Computed values

When tetragonal ZrVCu₂Ge₄ [P4mm, No. 99] is calculated with PET-OMAD-S (machine-learned potential), the bulk modulus is 128 GPa.
When MgAgGaSe3 [Cm] is calculated with PBEsol, the bulk modulus is 54 GPa.
When rhombohedral Cd₂Zn₂S₃Te [R3m, No. 160] is calculated with MACE-MPA-0 (machine-learned potential), the bulk modulus is 46 GPa.
When trigonal CoAgSn₂ [P-3m1, No. 164] is calculated with PBEsol, the bulk modulus is 101 GPa.
When rhombohedral ordered In₀.₈Ga₀.₂N [R-3m, No. 166] is calculated with HSE06, the bulk modulus is 200 GPa.
We ran MACE-MPA-0 (machine-learned potential) on ZnAg2SnTe4 [I-42m] and found that its bulk modulus is 35 GPa.
We ran PBEsol on orthorhombic Mg₃ZnSTe₃ [Pmm2, No. 25] and found that its bulk modulus is 44 GPa.
We ran PBEsol on hexagonal NbRu₅ [P-62m, No. 189] and found that its bulk modulus is 306 GPa.
We ran PET-OMAD-S (machine-learned potential) on SrMgTe2 [R-3m] and found that its bulk modulus is 41 GPa.
When monoclinic NbWS₄ [P2/m, No. 10] is calculated with r2SCAN+rVV10, the bulk modulus is 48 GPa.
When tetragonal NbPd₆Zn [P4/mmm, No. 123] is calculated with PBEsol, the bulk modulus is 201 GPa.
When hexagonal Ca₂Cu₂AsSb [P-6m2, No. 187] is calculated with HSE06, the bulk modulus is 59 GPa.
We ran PBEsol on trigonal Hg₂Mg₄SeTe₅ [P3m1, No. 156] and found that its bulk modulus is 39 GPa.
We ran PET-MAD-S 1.6 (machine-learned potential) on orthorhombic In₅GaP₅Bi [Pmm2, No. 25] and found that its bulk modulus is 61 GPa.
When cubic Sc₆In₂CN [Fm-3m, No. 225] is calculated with LDA, the bulk modulus is 119 GPa.
We ran PBEsol on triclinic Sr₄ZrPb₃O₁₂ [P-1, No. 2] and found that its bulk modulus is 129 GPa.
We ran SevenNet-l3i5 (machine-learned potential) on hexagonal ScLu₃Zr₂ [P-62m, No. 189] and found that its bulk modulus is 65 GPa.
When tetragonal SrSiP₂ [I-42d, No. 122] is calculated with PBEsol, the bulk modulus is 59 GPa.
We ran PBEsol on cubic Sc₄As₃N [Pm-3m, No. 221] and found that its bulk modulus is 104 GPa.
We ran MACE-MPA-0 (machine-learned potential) on Y3RhAl3Sn2 [P-62m] and found that its bulk modulus is 80 GPa.
We ran PET-OMat-S+D3(BJ) (machine-learned potential) on YScInN3 [Imm2] and found that its bulk modulus is 172 GPa.
We ran SevenNet-0 (machine-learned potential) on tetragonal SrAg₂S₂ [I4/mmm, No. 139] and found that its bulk modulus is 57 GPa.
We ran r2SCAN on MgCu2SnTe4 [I-42m] and found that its bulk modulus is 48 GPa.
When trigonal Ti₃Se₅Te [P3m1, No. 156] is calculated with rVV10, the bulk modulus is 37 GPa.